Calculated properties

When the aqueous cleavage of the Ge-Si bond of Ge(SiH3)(OH)2-SiH3 (a cluster model of SiGe) by HF2⁻ (6 further explicit waters, etchant at 1 mol/L, associative path) is calculated with ωB97M-V/C-PCM//B3LYP-D4 (remark: this method missed its lab check), the reactant-complex free energy at 25 °C, referenced to the free reactants is 9.8 kJ mol⁻¹, the Gibbs energy change from the separated reactants to the first intermediate (adduct) at 25 °C is 38.8 kJ mol⁻¹, the ΔG_TS2 relative to the free reactants (Ge-Si breaking, T = 25 °C) is 135.8 kJ mol⁻¹, the G(INT2) − G(separated reactants) at 25 °C (bond broken, new group on the center) is 135.4 kJ mol⁻¹, the free energy of the third transition state (2 hydrogen transfers) relative to the isolated reactants at 25 °C is 134.7 kJ mol⁻¹ and the product-complex free energy at 25 °C, referenced to the free reactants is -6.7 kJ mol⁻¹.
When the NH3-promoted aqueous-phase hydrolysis of the Si-Ge linkage in the Si(OH)3-GeH3 cluster representing SiGe (3 further explicit waters, etchant at 1 mol/L, associative path) is calculated with LC-ωPBE-D3(BJ)/SMD//B3LYP-D4 (remark: this method missed its lab check), the reactant-complex free energy at 25 °C, referenced to the free reactants is 10.8 kJ mol⁻¹, the free energy of the Si–O bond-forming transition state TS1 relative to the isolated reactants at 25 °C is 62.3 kJ mol⁻¹, the Gibbs energy change from the separated reactants to the first intermediate (adduct) at 25 °C is 55.0 kJ mol⁻¹, the G(INT2, adduct) − G(separated reactants) at 25 °C is 42.3 kJ mol⁻¹, the Gibbs free energy of intermediate 3 (bond cleaved, new group on the central atom) relative to the separated reactants at 25 °C is 15.7 kJ mol⁻¹ and the ΔG(TS4) vs. separated reactants (H transfer, 25 °C) is 21.3 kJ mol⁻¹.
When the aqueous oxidation of the Si-Si bond of SiF3-Si(GeH3)3 (a cluster model of SiGe) by H2O2 (3 further explicit waters, etchant at 1 mol/L, multistep oxidation) is calculated with LC-ωPBE-D3(BJ)/SMD//B3LYP-D4 (remark: this method missed its lab check), the reactant-complex free energy at 25 °C, referenced to the free reactants is 38.6 kJ mol⁻¹, the G(TS1) − G(separated reactants) for Si–O bond formation with H transfer at 25 °C is 35.8 kJ mol⁻¹, the ΔG of the adduct intermediate with respect to the separate reactants at 25 °C is 34.1 kJ mol⁻¹, the Gibbs energy of the second transition state relative to the separated reactants (2 Si-O bonds form, Si-Si breaks, O-O breaks and H transfer, 25 °C) is 87.7 kJ/mol and the product-complex free energy at 25 °C, referenced to the free reactants is -487.9 kJ mol⁻¹.
We ran ωB97M-V/C-PCM//B3LYP-D4 on Si-Si scission by F⁻(aq) (Si model cluster: Si(OH)3-SiH(SiH3)2) (3 further explicit waters, etchant at 1 mol/L, associative path) (remark: this method missed its lab check) and found that its reactant-complex free energy at 25 °C, referenced to the free reactants is 5.4 kJ mol⁻¹, its free energy of the Si–F bond-forming transition state TS1 relative to the isolated reactants at 25 °C is 35.0 kJ mol⁻¹, its Gibbs energy change from the separated reactants to the first intermediate (adduct) at 25 °C is 17.7 kJ mol⁻¹, its Gibbs energy change from the separated reactants to transition state 2 (Si–Si bond scission) at 25 °C is 25.3 kJ mol⁻¹, its G(INT2) − G(separated reactants) at 25 °C (bond broken, new group on the center) is -9.7 kJ mol⁻¹ and its relative Gibbs energy of the third transition state (hydrogen transfer, 25 °C, separated reactants = 0) is 7.2 kJ mol⁻¹.
When the reaction in water in which the HO2⁻ anion oxidizes the Si–H bond of SiH2(OH)-H (3 further explicit waters, etchant at 1 mol/L, multistep oxidation) is calculated with PBE0-D3(BJ)/SMD//B3LYP-D4 (remark: this method missed its lab check), the reactant-complex free energy at 25 °C, referenced to the free reactants is -12.5 kJ mol⁻¹, the free energy of the Si–O bond-forming transition state TS1 relative to the isolated reactants at 25 °C is 21.5 kJ mol⁻¹, the ΔG of the adduct intermediate with respect to the separate reactants at 25 °C is -5.3 kJ mol⁻¹, the free energy of the second transition state (H–O bond forming, Si–H and O–O bonds breaking, hydrogen transfer) with respect to the isolated reactants at 25 °C is 39.8 kJ mol⁻¹ and the product-complex free energy at 25 °C, referenced to the free reactants is -443.3 kJ mol⁻¹.
When the aqueous cleavage of the Hf-N bond of HfF3-NH2 (a cluster model of the oxidised surface of a nitride of Hf) by H3PO4 (3 further explicit waters, etchant at 1 mol/L, a path on which the metal first binds the new group) is calculated with r²SCAN-D4/SMD//B3LYP-D4 (remark: this method missed its lab check; includes the metal's uptake of water; the metal may hold too few waters), the reactant-complex free energy at 25 °C, referenced to the free reactants is -162.6 kJ mol⁻¹, the free energy of the Hf–O bond-forming transition state TS1 relative to the isolated reactants at 25 °C is -136.3 kJ mol⁻¹, the ΔG of the intermediate vs. separated reactants (bond intact, new ligand other than H2O on the metal, 25 °C) is -191.7 kJ mol⁻¹, the ΔG_TS2 relative to the free reactants (Hf-N breaking, T = 25 °C) is -142.2 kJ mol⁻¹ and the product-complex free energy at 25 °C, referenced to the free reactants is -214.9 kJ mol⁻¹.
We ran ωB97M-V/C-PCM//B3LYP-D4 on the aqueous cleavage of the Si-O bond of Si(OH)3-OC(O)CH3 (a cluster model of deposited SiO2) by HF (3 further explicit waters, etchant at 1 mol/L, associative path) (remark: this method missed its lab check) and found that its reactant-complex free energy at 25 °C, referenced to the free reactants is 19.4 kJ mol⁻¹, its Gibbs free energy of the first transition state (Si-F bond formation and 2 H transfers) relative to the separated reactants at 25 °C is 47.6 kJ mol⁻¹, its Gibbs energy change from the separated reactants to the first intermediate (adduct) at 25 °C is 8.6 kJ mol⁻¹, its relative free energy of the second transition structure (H transfer) at 25 °C, with the sum of the isolated reactants set to zero is 10.9 kJ mol⁻¹, its G(INT2, adduct) − G(separated reactants) at 25 °C is 10.1 kJ mol⁻¹ and its product-complex free energy at 25 °C, referenced to the free reactants is -25.7 kJ mol⁻¹.
When water-induced Si–O bond rupture facilitated by aqueous H3PO4 in the organosilicate low-k model compound Si(CH3)3-OH (3 further explicit waters, etchant at 1 mol/L, associative path) is calculated with ωB97M-V/C-PCM//B3LYP-D4 (remark: this method missed its lab check), the reactant-complex free energy at 25 °C, referenced to the free reactants is 29.1 kJ mol⁻¹, the G(TS1) − G(separated reactants) for Si–O bond formation with H transfer at 25 °C is 82.9 kJ mol⁻¹, the ΔG of the adduct intermediate with respect to the separate reactants at 25 °C is 85.0 kJ mol⁻¹ and the product-complex free energy at 25 °C, referenced to the free reactants is 12.8 kJ mol⁻¹.
We ran PBE0-D3(BJ)/SMD//B3LYP-D4 on Si–N bond cleavage by HF together with H3O⁺ in the silicon nitride cluster model Si(OH)3-N(SiH3)2 in aqueous solution (3 further explicit waters, etchant at 1 mol/L, its parts already together, associative path) (remark: this method missed its lab check) and found that its reactant-complex free energy at 25 °C, referenced to the free reactants is 13.2 kJ mol⁻¹.
When OH⁻-mediated Si–N bond breaking in the SiF3-N(SiH3)2 cluster model of silicon nitride in water (1 further explicit water, etchant at 1 mol/L, associative path) is calculated with DLPNO-CCSD(T)/CBS//B3LYP-D4 plus ωB97M-V/SMD solvation (remark: this method missed its lab check; with so few waters the separated reactants lie too high, so the etchant seems too reactive), the reactant-complex free energy at 25 °C, referenced to the free reactants is 30.6 kJ mol⁻¹, the ΔG of the adduct intermediate with respect to the separate reactants at 25 °C is -103.9 kJ mol⁻¹, the Gibbs free energy of TS2 (Si–N bond cleavage with 2 H transfers) relative to the separated reactants at 25 °C is -6.7 kJ mol⁻¹ and the product-complex free energy at 25 °C, referenced to the free reactants is -121.2 kJ mol⁻¹.
When the wet-etch step in which HF, with H3O⁺ present, breaks the Si-Si bond of Si(OH)F-Si on an edge of a ten-atom silicon cluster terminated by H (cluster model of the (100) Si face), in aqueous solution (3 further explicit waters, etchant at 1 mol/L, its parts already together, associative path) is calculated with ωB97M-V/SMD//B3LYP-D4 (remark: this method missed its lab check), the reactant-complex free energy at 25 °C, referenced to the free reactants is 23.5 kJ mol⁻¹, the G(TS1) − G(separated reactants) for Si–F bond formation with H transfer at 25 °C is 51.2 kJ mol⁻¹, the Gibbs energy change from the separated reactants to the first intermediate (adduct) at 25 °C is 30.3 kJ mol⁻¹, the G_rel(TS2) for Si-Si scission and H transfer (T = 25 °C, isolated reactants = 0) is 81.7 kJ mol⁻¹, the G(INT2) − G(separated reactants) at 25 °C (bond broken, new group on the center) is 71.8 kJ mol⁻¹ and the product-complex free energy at 25 °C, referenced to the free reactants is -87.2 kJ mol⁻¹.
We ran ωB97M-V/SMD//B3LYP-D4 on the aqueous cleavage of the Si-Si bond of SiH3-SiH3 (a cluster model of silicon) by OH⁻ (2 further explicit waters, etchant at 1 mol/L, associative path) (remark: this method missed its lab check) and found that its reactant-complex free energy at 25 °C, referenced to the free reactants is 28.6 kJ mol⁻¹, its free energy of the Si–O bond-forming transition state TS1 relative to the isolated reactants at 25 °C is 37.6 kJ mol⁻¹, its Gibbs energy change from the separated reactants to the first intermediate (adduct) at 25 °C is 25.0 kJ mol⁻¹, its G(INT2) − G(separated reactants) at 25 °C (bond broken, new group on the center) is 10.5 kJ mol⁻¹, its relative Gibbs energy of the third transition state (hydrogen transfer, 25 °C, separated reactants = 0) is 13.5 kJ mol⁻¹ and its product-complex free energy at 25 °C, referenced to the free reactants is -86.3 kJ mol⁻¹.
We ran LC-ωPBE-D3(BJ)/SMD//B3LYP-D4 on H3O⁺-assisted hydrolysis of Si(CH3)(OH)2–OSiH3 (a cluster mimicking low-k organosilica) at the Si–O bond in water (6 further explicit waters, etchant at 1 mol/L, associative path) (remark: this method missed its lab check; probably too high, as the hydronium must stay beside the bond) and found that its reactant-complex free energy at 25 °C, referenced to the free reactants is 17.6 kJ mol⁻¹, its G(TS1) − G(separated reactants) for Si–O bond formation with H transfer at 25 °C is 73.6 kJ mol⁻¹, its ΔG of the adduct intermediate with respect to the separate reactants at 25 °C is 74.0 kJ mol⁻¹, its ΔG_TS2 relative to the free reactants (Si-O breaking, T = 25 °C) is 78.6 kJ mol⁻¹ and its product-complex free energy at 25 °C, referenced to the free reactants is 38.7 kJ mol⁻¹.
We ran ωB97M-V/C-PCM//B3LYP-D4 on the aqueous cleavage of the Ti-O bond of Ti(OH)F2-OTi(OH)3 (a cluster model of TiO2) by H3PO4 (3 further explicit waters, etchant at 1 mol/L, a path on which the metal first binds the new group) (remark: this method missed its lab check; includes the metal's uptake of water; the metal may hold too few waters; forms with a further bridge, which can be much lower, were left out) and found that its reactant-complex free energy at 25 °C, referenced to the free reactants is -41.6 kJ mol⁻¹, its free energy of the Ti–O bond-forming transition state TS1 relative to the isolated reactants at 25 °C is -29.1 kJ mol⁻¹, its relative Gibbs energy of intermediate 1 (bond intact, new group other than H2O on the metal center, 25 °C, separated reactants = 0) is -77.8 kJ mol⁻¹, its ΔG of TS2 vs. separated reactants (Ti–O formation, 25 °C) is -46.0 kJ mol⁻¹, its relative Gibbs energy ΔG of INT2 (bond uncleaved, incoming non-water group bound to the metal, 25 °C, separated reactants as zero) is -63.7 kJ mol⁻¹ and its free energy of the third transition state (2 hydrogen transfers) relative to the isolated reactants at 25 °C is -4.2 kJ mol⁻¹.
We ran ωB97M-V/C-PCM//B3LYP-D4 on the reaction of the HF2⁻ anion with Ti(OH)2F–OTi(OH)3 (model compound for TiO2) that cleaves the Ti–O linkage in water (3 further explicit waters, etchant at 1 mol/L, a path on which the metal first binds the new group) (remark: this method missed its lab check; includes the metal's uptake of water; the metal may hold too few waters; forms with a further bridge, which can be much lower, were left out) and found that its reactant-complex free energy at 25 °C, referenced to the free reactants is -27.6 kJ mol⁻¹, its free energy of the Ti–F bond-forming transition state TS1 relative to the isolated reactants at 25 °C is -13.4 kJ mol⁻¹, its relative Gibbs energy of intermediate 1 (bond intact, new group other than H2O on the metal center, 25 °C, separated reactants = 0) is -63.3 kJ mol⁻¹, its ΔG of TS2 vs. separated reactants (Ti–F formation, 25 °C) is -29.1 kJ mol⁻¹, its relative Gibbs energy ΔG of INT2 (bond uncleaved, incoming non-water group bound to the metal, 25 °C, separated reactants as zero) is -89.0 kJ mol⁻¹ and its ΔG(separated reactants → Ti-O cleavage TS3) at 25 °C is -23.2 kJ mol⁻¹.
When the oxalic-acid wet-etch step cleaving the Al-N bond of Al(OH)2(H2O)-NHAl(OH)2(H2O), a cluster representing AlN, in water (3 further explicit waters, etchant at 1 mol/L, a path on which the metal first binds the new group) is calculated with ωB97M-V/C-PCM//B3LYP-D4 (remark: this method missed its lab check; includes the metal's uptake of water; the metal may hold too few waters; forms with a further bridge, which can be much lower, were left out), the reactant-complex free energy at 25 °C, referenced to the free reactants is -26.1 kJ mol⁻¹, the free energy of the Al–O bond-forming transition state TS1 relative to the isolated reactants at 25 °C is -12.3 kJ mol⁻¹, the relative Gibbs energy of intermediate 1 (bond intact, new group other than H2O on the metal center, 25 °C, separated reactants = 0) is -54.4 kJ mol⁻¹, the relative Gibbs energy ΔG of INT2 (bond uncleaved, incoming non-water group bound to the metal, 25 °C, separated reactants as zero) is -106.0 kJ mol⁻¹, the ΔG(separated reactants → Al-N cleavage TS3) at 25 °C is -35.7 kJ mol⁻¹ and the product-complex free energy at 25 °C, referenced to the free reactants is -149.8 kJ mol⁻¹.
We ran PBE0-D3(BJ)/SMD//B3LYP-D4 on the aqueous cleavage of the Si-N bond of Si(NH2)2(OH)-N(SiH3)2 (a cluster model of silicon nitride) by F⁻ with NH4⁺ (3 further explicit waters, etchant at 1 mol/L, its parts already together, associative path) (remark: this method missed its lab check) and found that its reactant-complex free energy at 25 °C, referenced to the free reactants is 2.9 kJ mol⁻¹, its free energy of the Si–F bond-forming transition state TS1 relative to the isolated reactants at 25 °C is 50.0 kJ mol⁻¹, its Gibbs energy change from the separated reactants to the first intermediate (adduct) at 25 °C is -1.8 kJ mol⁻¹, its relative free energy of the second transition structure (H transfer) at 25 °C, with the sum of the isolated reactants set to zero is 33.5 kJ mol⁻¹, its G(INT2, adduct) − G(separated reactants) at 25 °C is 23.5 kJ mol⁻¹ and its TS3 free energy relative to the reactants at infinite separation (Si-O bond-forming step with H transfer, T = 25 °C) is 52.0 kJ mol⁻¹.
When the aqueous oxidation of the Ge-Si bond of Ge(OH)F2-SiH3 (a cluster model of SiGe) by peracetic acid (3 further explicit waters, etchant at 1 mol/L, multistep oxidation) is calculated with r²SCAN-D4/SMD//B3LYP-D4 (remark: this method missed its lab check), the reactant-complex free energy at 25 °C, referenced to the free reactants is 15.2 kJ mol⁻¹, the Gibbs energy of the first intermediate relative to the separated reactants (with the bond broken and nothing in its place, 25 °C) is -8.0 kJ/mol, the G_rel of the 2nd TS (2 H transfers, T = 25 °C, zero at isolated reactants) is -12.4 kJ mol⁻¹, the ΔG of IM2 relative to isolated reactants at 25 °C (bond broken, vacated site empty) is -23.7 kJ mol⁻¹, the Gibbs energy of the third transition state relative to the separated reactants (2 Ge-O bonds form, O-O breaks and H transfer, 25 °C) is -14.4 kJ/mol and the product-complex free energy at 25 °C, referenced to the free reactants is -422.3 kJ mol⁻¹.
We ran PBE0-D3(BJ)/SMD//B3LYP-D4 on aqueous acid attack by H3O⁺ on cluster-modeled SiO2 (Si(OSiH3)(OH)2-OSiH3) with hydrolytic Si-O bond rupture (1 further explicit water, etchant at 1 mol/L, associative path) (remark: this method missed its lab check; with so few waters the separated reactants lie too high, so the etchant seems too reactive) and found that its reactant-complex free energy at 25 °C, referenced to the free reactants is 20.9 kJ mol⁻¹, its ΔG of the adduct intermediate with respect to the separate reactants at 25 °C is 79.9 kJ mol⁻¹, its Gibbs energy of the Si–O cleavage/H-transfer transition state TS2 at 25 °C relative to the reactants at infinite separation is 81.9 kJ mol⁻¹ and its product-complex free energy at 25 °C, referenced to the free reactants is 46.7 kJ mol⁻¹.
We ran r²SCAN-D4/SMD//B3LYP-D4 on the aqueous cleavage of the Ge-H bond of GeH3-H by OH⁻ with N(CH3)4⁺ (3 further explicit waters, etchant at 1 mol/L, its parts already together, associative path) (remark: this method missed its lab check) and found that its reactant-complex free energy at 25 °C, referenced to the free reactants is 20.9 kJ mol⁻¹, its Gibbs energy change from the separated reactants to the first intermediate (adduct) at 25 °C is 102.3 kJ mol⁻¹, its G(INT2) − G(separated reactants) at 25 °C (bond broken, new group on the center) is 94.0 kJ mol⁻¹ and its product-complex free energy at 25 °C, referenced to the free reactants is 9.2 kJ mol⁻¹.
When aqueous Al-O scission with H2SO4 as the etching species (Al(OH)2(H2O)-OAl(OH)2(H2O) cluster for Al2O3) (3 further explicit waters, etchant at 1 mol/L, its parts already together, a path on which the metal first binds the new group) is calculated with r²SCAN-D4/SMD//B3LYP-D4 (remark: this method missed its lab check; includes the metal's uptake of water; the metal may hold too few waters; forms with a further bridge, which can be much lower, were left out), the reactant-complex free energy at 25 °C, referenced to the free reactants is -88.6 kJ mol⁻¹, the G(TS1) − G(separated reactants) for Al–O bond formation with H transfer at 25 °C is -61.8 kJ mol⁻¹ and the product-complex free energy at 25 °C, referenced to the free reactants is -92.5 kJ mol⁻¹.
We ran PBE0-D3(BJ)/SMD//B3LYP-D4 on the aqueous oxidation of the Ge-Ge bond of GeH2(OH)-GeH3 (a cluster model of germanium) by peracetic acid with HF (3 further explicit waters, etchant at 1 mol/L, its parts already together, multistep oxidation) (remark: this method missed its lab check) and found that its reactant-complex free energy at 25 °C, referenced to the free reactants is 14.1 kJ mol⁻¹, its Gibbs free energy of the first transition state (Ge-O bond formation and 2 H transfers) relative to the separated reactants at 25 °C is 45.0 kJ mol⁻¹, its ΔG of the adduct intermediate with respect to the separate reactants at 25 °C is 22.5 kJ mol⁻¹, its Gibbs free energy of TS2 (Ge–O bond formation, Ge–Ge and O–O bond cleavage, 2 H transfers) relative to the separated reactants at 25 °C is 95.6 kJ mol⁻¹ and its product-complex free energy at 25 °C, referenced to the free reactants is -359.3 kJ mol⁻¹.
When H2O2-mediated Mo–O bond scission in the MoO3 model cluster MoO2(OH)-OMoO2OH in water without cleavage of the etchant's O–O bond (3 further explicit waters, etchant at 1 mol/L, a path on which the metal first binds the new group) is calculated with ωB97M-V/C-PCM//B3LYP-D4 (remark: this method missed its lab check; includes the metal's uptake of water; the metal may hold too few waters; forms with a further bridge, which can be much lower, were left out), the reactant-complex free energy at 25 °C, referenced to the free reactants is -20.9 kJ mol⁻¹, the free energy of the Mo–O bond-forming transition state TS1 relative to the isolated reactants at 25 °C is 8.2 kJ mol⁻¹, the relative Gibbs energy of intermediate 1 (bond intact, new group other than H2O on the metal center, 25 °C, separated reactants = 0) is -11.2 kJ mol⁻¹, the relative Gibbs energy ΔG of INT2 (bond uncleaved, incoming non-water group bound to the metal, 25 °C, separated reactants as zero) is -20.4 kJ mol⁻¹ and the relative Gibbs energy of the third transition state (hydrogen transfer, 25 °C, separated reactants = 0) is 12.3 kJ mol⁻¹.
We ran r²SCAN-D4/SMD//B3LYP-D4 on the reaction of TaO(OH)2-NHTaO(OH)2 (a model cluster for the oxidized tantalum nitride surface) with H2O2 in water that breaks the Ta–N bond without O–O cleavage (3 further explicit waters, etchant at 1 mol/L, a path on which the metal first binds the new group) (remark: this method missed its lab check; includes the metal's uptake of water; the metal may hold too few waters; forms with a further bridge, which can be much lower, were left out) and found that its reactant-complex free energy at 25 °C, referenced to the free reactants is -101.3 kJ mol⁻¹, its free energy of the Ta–O bond-forming transition state TS1 relative to the isolated reactants at 25 °C is -93.2 kJ mol⁻¹, its relative Gibbs energy of intermediate 1 (bond intact, new group other than H2O on the metal center, 25 °C, separated reactants = 0) is -115.0 kJ mol⁻¹ and its relative Gibbs energy ΔG of INT2 (bond uncleaved, incoming non-water group bound to the metal, 25 °C, separated reactants as zero) is -116.8 kJ mol⁻¹.